Crystal & Symmetry & Functional & N(E) within ~0.4 eV of EF [states/eV per atom] \\
\hline
orthorhombic Ru-Rh-Ni-Al compound Ru₂RhNiAl₄ & Pmm2, orthorhombic & LDA & 0.319 \\